1. CuAl2 (space group #140), Cd substituting for Cu (CdCu), chemical potentials bounded by the elemental phases or spontaneous vacancy formation, competing compounds not considered: RPBE on r²SCAN geometries (remark: not checked against measurements) solution energy of Cd under Cu-rich conditions, relative to bulk Cd 1.65 eV, solution energy of Cd under Al-rich conditions, relative to bulk Cd 1.19 eV
2. MnCl2(10-14), reaction Mn* + Cl* + C2H6(g) → Mn(C2H5)* + HCl(g) at a top Mn atom (originally bonded to 5 Cl), 1.58 nm² cell: RPBE//r²SCAN+rVV10 (remark: not checked against measurements) ΔE of ligand uptake 2.72 eV
3. a-In–Ga–Zn–O with cation ratio In:Ga:Zn = 4:2:3, Zn atom (bonded to 4 O; 2.92 Å from the defect) at an O vacancy with one H 3.5 Å away (charge -1; as H on metal; the missing O was bonded to 3 In and 1 Zn; the metals nearest to the vacant site are In at 1.9 Å, In at 2.2 Å, In at 2.2 Å, In at 2.4 Å and Zn at 2.9 Å): DFT (r2SCAN) (remark: not checked against measurements; a learned potential made the glass; it may ionize in a larger cell; metals trap two of the electrons, and in HSE06 such forms are almost never as stable as charge +1; without the cell's charged background, about 0.2 eV higher per unit of positive charge; with the core hole its sign may differ) Zn 1s binding energy shift without final-state effects, relative to the Zn average in the defect-free film -0.35 eV, defect-induced initial-state shift in the Zn 1s binding energy of the same atom 0.27 eV
4. transition state for the gas-phase protolysis reaction GeH2(NH2)2 + NH3 → GeH(NH2)3 + H2, reaction path with 2S+1 = 1: ωB97X-D3(BJ) incipient H–H bond length 1.18 Å, MBO of the forming H–H bond 0.47
5. SiH3CH3(ads) → CH3(ads) + SiH3(ads) on Si-terminated MoSi2(112) (tetragonal phase) precovered with 6.5×10¹⁴ Br atoms/cm², slab cell with a surface area of 1.24 nm²: rev-vdW-DF2 (remark: this method missed its lab check on clean surfaces' barriers; the layer has a lower arrangement that the search missed; the surface itself rearranges; the layer rearranges into a higher form than its reference, and a lower one may exist) E_TS relative to the gas-phase reactant 2.08 eV, change in apparent activation energy relative to the clean surface, both measured from the gas phase 1.15 eV
6. CoH(PF3)4 adsorbed on the mixed cobalt/silicon-terminated (100) face of CoSi already covered with 10.2 hydrogen atoms per square nanometer, slab cell with a surface area of 1.56 nm²: rev-vdW-DF2 net charge of the adsorbed species by Bader analysis -0.09 e, change in work function due to adsorption 0.00 eV, ω_max of the adsorbate (harmonic) 1898 cm-1
7. O-deficient, Lu-doped monoclinic HfO2 (P21/c), 6.25% of cation sites holding Lu and 1.56% of O sites empty for charge neutrality, polar-phase (111) in-plane lattice, ε_∥ = +2%, this phase in its lowest-energy epitaxial orientation, single quasirandom Hf30Lu2O63 supercell: r²SCAN+rVV10 mean BEC of Lu 3.83 e, mean BEC of Hf 5.13 e, mean BEC of O -2.56 e
8. monoclinic ZrO2 (space group #14), Cr substituting for Zr (CrZr), charge -2, spin 2, about C1 symmetry, nucleus: O with 3 Zr at 2.07 to 2.16 Å, 2.78 Å from the atom with the most spin: PBEsol on HSE06 geometries ¹⁷O isotropic hyperfine coupling constant -4.95 MHz, anisotropic ¹⁷O hyperfine coupling constant b (A∥ = a + 2b) -0.68 MHz, eQV_zz/h at the ¹⁷O nucleus -0.80 MHz, integrated spin magnetization in the atom's Voronoi volume 0.025 electrons
9. aqueous cleavage of the Si-H bond of Si-H at a corner of a ten-atom cage cut from silicon and capped with H, as on a (111) face (a cluster model of silicon) by water (helped by NH3), 3 additional explicit water molecules, 1 M etchant, associative mechanism: B3LYP-D4/C-PCM (remark: this method missed its lab check) Gibbs free energy rise ΔG (25 °C, between the two barrier-defining points of ωB97M-V) 133.9 kJ/mol
10. missing N atom near the interface of an Al2O3 film on Al0.25Ga0.75N(0001), 3.5 Å into the Al0.25Ga0.75N from interface 2, the N face, (000-1), of Al0.25Ga0.75N against Al2O3, at a site bonded to 4 Ga, Fermi level at the VBM of Al0.25Ga0.75N, against N2 molecules: HISS (remark: one site in one model; not checked against measurements) formation energy (q = +2) -0.86 eV, formation energy (q = +1) 0.55 eV, formation energy (q = 0) 4.47 eV, formation energy (q = -1) 8.30 eV
11. unpassivated germanium (100) in the p(2×2) tilted-dimer structure, C atom (in C4H10AlO; bonded to H, O and 2 C) of the adsorbed product of the step AlMe2(OiPr) → AlMe(OiPr)* + Me*, adsorption density 0.78 nm⁻²: r²SCAN on r²SCAN+rVV10 geometries (remark: the product may have lower forms; less sure, as electrons probably drifted into a level that the hole pulls down) final-state Bader charge of C, including the core-hole charge -0.61 e, extra electrons in the adsorbate's Bader volumes with the core hole relative to the ground state (overestimate of charge transfer) 0.26
12. diamond cubic Si (space group #227), Zn–Co defect pair (Zn_Si–Co_i), charge 0, spin 1/2, about Cs symmetry, nucleus: Si with 4 Si at 2.33 to 2.39 Å and 1 Co at 2.46 Å, 2.46 Å from the atom with the most spin: r²SCAN on HSE06 geometries (remark: the ground state is unsure; may be spin-contaminated) integrated spin magnetization in the atom's Voronoi volume 0.008 electrons
13. pre-reactive complex for gas-phase ligand exchange between Mo(CH2CHCH2)4 and AlCl3 to form Mo(CH2CHCH2)3Cl and Al(CH2CHCH2)Cl2, in the singlet electronic state: PW6B95-D3(BJ)//ωB97X-D3(BJ) (remark: not checked against measurements) ΔH_298 with respect to the isolated reactants -77.6 kJ/mol
14. layer of (100)-oriented o-Hf0.5Zr0.5O2 with an amorphous SiO2 underlayer, Si atom (bonded to 3 O at 1.60 to 1.68 Å and 1 Si at 2.34 Å; 3.3 Å from the defect's centre; 1.2 Å into the amorphous SiO2 from the interface) at an O vacancy with added Cl (charge -1; 0.1 Å into the amorphous SiO2 from the interface) in a stack: r²SCAN ΔSCF on HSE06 geometries (remark: atoms' shifts narrowly missed their lab check; one small model of the interface; the alloy is an ordered stand-in; includes a wider rearrangement of the stack; atoms move off their sites; the frozen core made Si's shifts 12% too large in test molecules) Si 2p binding energy shift relative to the average inside the defect-free amorphous SiO2 -1.19 eV
15. C on O's site with added H near the interface of amorphous HfO2 on amorphous In3GaZn2O8, 2.5 Å into the amorphous In3GaZn2O8 from interface 1: HISS (remark: one site in one model; shallow levels aren't counted; the passivant doesn't stay bonded at the defect; includes a wider rearrangement of the stack; its depth differs with its charge) most stable defect charge state with the Fermi energy at the amorphous In3GaZn2O8 valence-band edge 7 e, charge state of lowest formation energy at the conduction band minimum of amorphous In3GaZn2O8 3 e
16. β-Si3N4(0001) (6.0 NH2, 6.0 NH per nm²) after NH2 → Cl exchange at 6.0 per nm², one impact of a neutral 25 eV Ar atom, at normal incidence onto a 0 K slab, aimed 0.1 Å from the highest Si, flight line 1.00 Å from Cl (1.7 Å above the top) and 0.10 Å from Si (0.1 Å below the top), depth below the top host atom, heights above it negative: r²SCAN molecular dynamics (remark: one trajectory, not a mean) kinetic energy of the target slab 37.6 fs into the simulation 11.07 eV, kinetic energy of the target slab 49.6 fs into the simulation 7.78 eV, kinetic energy of the target slab 112.5 fs into the simulation 9.84 eV, kinetic energy of the target slab 156 fs into the simulation 8.24 eV, kinetic energy of the target slab 177 fs into the simulation 8.16 eV, kinetic energy of the target slab 214.5 fs into the simulation 7.42 eV
17. protonolysis reaction PtF6(g) + H2O2(g) → Pt(OOH)F5(g) + HF(g): PBE0-D3(BJ)//ωB97X-D3(BJ) (remark: the same calculation in ωB97M-V missed its lab check on activation energies; strong spin-orbit coupling is left out) enthalpic barrier at 298 K from infinitely separated reactants along the triplet reaction path -90.4 kJ/mol
18. hmds⁻ formation by dissociative electron attachment to gas-phase TiCl3(hmds), with neutral TiCl3 as co-fragment, hmds: bis(trimethylsilyl)amido: ωB97M-V//ωB97X-D3(BJ) (remark: not checked against measurements) E_th (thermochemical, 0 K) 0.96 eV
19. cleavage of SiCl4* into SiCl3* + Cl* on a tetragonal WSi2(112) slab terminated by Si and pre-covered by 4.8 CH3 per nm², slab cell with a surface area of 1.24 nm²: harmonic transition-state theory on r²SCAN+rVV10//rev-vdW-DF2 (remark: the same calculation in rev-vdW-DF2 missed its lab check on clean surfaces' barriers; only an estimate, as no saddle converged; may be too fast, as any rise to the separated fragments isn't counted) log10 of the forward rate constant in s⁻¹ at 200 °C -7.0, log10 of the forward rate constant in s⁻¹ at 300 °C -3.5, log10 of the forward rate constant in s⁻¹ at 400 °C -1.0, base-10 logarithm of the reaction probability per incident gas molecule at 300 °C, if not blocked by the layer -17.2
20. a-In–Ga–Zn–O with cation ratio In:Ga:Zn = 2:3:1, O atom (of a hydroxyl; neighbours Ga at 1.85 Å (which has 4 O), In at 2.21 Å (6 O); H at 1.000 Å; 1.0 Å from the defect) at interstitial H (charge +1; as a hydroxyl; nearest metals Ga at 2.4 Å, In at 2.6 Å, In at 2.9 Å, Zn at 3.0 Å and Ga at 3.1 Å), spectrum broadened by 1 eV, photon energies calibrated using the experimental ZnO peak: r²SCAN with half a core hole (remark: not checked against measurements; a learned potential made the glass; includes a lasting rearrangement of the glass) peak absorption cross section at the oxygen K edge (1st peak out of 2) 0.76 Mb, O K-edge absorption cross section at the 2nd of 2 peaks 1.45 Mb
21. Al(hexafluoroacetylacetonate)(CH3)* → Al(CH3)* + hexafluoroacetylacetonate* on Rh(100), hfac: hexafluoroacetylacetonate: rev-vdW-DF2 (remark: this method missed its lab check) activation energy (E_a) relative to the adsorbed reactant state 1.11 eV
22. aqueous [Ba(C6H4O2)(OH)(H2O)6]⁻ ion, distorted capped square antiprismatic, singlet, ligand bound by 2 phenolic O; ligand, in any protonation state: catecholate: ωB97M-V/SMD//B3LYP-D4 with no outer waters E(HOMO) -7.005 eV, E_LUMO (possibly a diffuse state) 0.407 eV, gas-to-solution transfer energy (continuum solvent model) -385.8 kJ/mol, dipole moment (origin at the center of mass) 18.38 D
23. C dangling bond (backed by three Si, a C adatom over a second-layer C) with added Cl near the interface of SiO2 on the polar faces of 4H-SiC, depth 0.4 Å from interface 1 into amorphous SiO2, 4H-SiC Si face (0001): HISS (remark: one site in one model; a lower structure may be missing; the passivant also bonds to other atoms; the defect moves or rebonds away from this site; the same calculation in HSE06 missed its lab check) ε(+2/0) − E_VBM, 4H-SiC 1.26 eV
24. β-Ga2O3 (space group C2/m), Li on Ga's site next to S on O's site, charge +1, spin 1/2, on the Ga site with 4 O at a mean 1.84 Å and the O site with 3 Ga at a mean 1.91 Å, about C1 symmetry, nucleus: Li with 4 O at 1.79 to 2.22 Å, 1 S at 2.47 Å and 1 Ga at 2.50 Å, part of the defect, 2.47 Å from the atom with the most spin: hybrid DFT (HSE06) (remark: this charge is never the stable one) smallest-magnitude principal component of the ⁷Li HFC tensor 1.47 MHz, ⁷Li principal hyperfine coupling constant of intermediate magnitude -1.73 MHz, ⁷Li principal hyperfine coupling constant of largest magnitude -2.01 MHz